hexagonal Ni5Si (nickel silicide) (space group P-62m) by DFT (r2SCAN) → mean density of states in a window of roughly ±0.2 eV centred on E_F 1.190 states/eV per atom